Calculated properties

Task: estimate the r²SCAN+U (on a learned potential's structures, which DFT didn't relax again where its forces were small, with any size correction from that potential's own relaxations) result for Mg3VO4 (Pm-3m) (ion: Mg, by: vacancy, directions: 1).
Answer: V_Mg hopping barrier E_mig for the easiest percolating pathway 1.76 eV

Q: What does r²SCAN+U (on a learned potential's structures, which DFT didn't relax again where its forces were small, with any size correction from that potential's own relaxations) give for MgNiSiO4 (Imma) (ion: Mg, by: vacancy, directions: 1) (remark: here with no correction for the supercell's size)?
A: The V_Mg hopping barrier E_mig for the easiest percolating pathway is 0.96 eV.